Simulation summary

* CsFeF6 in No. 166: WC harmonic mean of the directional hole effective masses 5.896 m0, elastic constant C11 21.61 GPa, elastic constant C12 8.83 GPa, elastic constant C13 5.60 GPa, elastic constant C33 30.79 GPa, elastic constant C44 -0.86 GPa